Crystal, Space group, Case, Functional, Remark, Result
V2WC3(10-10) surface, P-62c, 8.5 Å thin film, PET-MAD-S 1.6 (machine-learned potential), -, surface energy per unit area 3.63 J m-2
AlN, -, "neutral V_Al defect in a sheet, N-rich environment, 32 atoms per supercell", optB88-vdW, doubtful: it includes the strain energy of another functional's geometry, defect formation enthalpy ΔHf 7.74 eV
GeSiO4, I41md, "(110) surface, 4.3 Å film", GGA-PBEsol, -, valence band maximum below the vacuum level 8.70 eV
GaAl2, P-3m1, "Ge_Ga defect, substitution level 1/9", rSCAN, doubtful, DOS within ~0.4 eV of EF 0.282 states/eV per atom
YScSi2O7, C2, "neutral Si_i defect, 33-atom host supercell", GGA-PBEsol, -, calculated width of the largest electronic gap close to EF 2.007 eV; calculated gap between the highest occupied and lowest unoccupied levels 1.430 eV
HfTiO4(110) surface, I4_1md, 9.4 Å thin film, GGA-PBEsol, -, mean nearest-neighbour (NN) spacing 1.887 Å; film thickness measured between the outermost atomic centers 9.016 Å; min. internuclear distance 1.803 Å
Hf5ZrN6, P31m, "neutral V_Hf defect (site 2 of 2), supercell size: 36 atoms, reference: pure elements", r2SCAN meta-GGA, doubtful: it includes the strain energy of another functional's geometry, defect formation enthalpy ΔHf 3.70 eV
SrCa, P4/mmm, -, r2SCAN meta-GGA, -, DOS within ~0.4 eV of EF 1.136 states/eV per atom; alloy formation energy referenced to the Fm-3m phases of calcium and strontium 15.97 meV per atom
TaNbO5(100) surface, Pmn2_1, 3.9 Å thin film, GGA-PBE, -, electron affinity (EA) 3.99 eV
HfZr2MoC4, Cm, "(010) surface, 4.9 Å film", GGA-PBE, -, surface energy per unit area 3.02 J m-2
CsRb3H4, Pm-3m, "neutral H vacancy (next to 2 Cs and 4 Rb), 32-atom cell", r2SCAN meta-GGA, -, cell spin magnetic moment 1 μ_B; highest spin moment of any atom 0.023 μ_B
MgLu2S4, I4_1/amd, "Cd_Mg defect, substitution level 1/4", GGA-PBEsol, -, cell length a 7.699 Å; c lattice constant 10.88 Å; average distance from the dopant site to its 4 nearest neighbors 2.517 Å; relative change in mean atomic volume 0.666 %